At the GGA-PBEsol level, tetragonal YLi2Sn2 (space group P4/nmm) shows a calculated energy gap of 0.0 eV.

At the HSE level, tetragonal Sc2FeAlC (space group P4/mmm) (under an applied pressure of 12 GPa) shows a volume per atom of 14 Å^3/atom.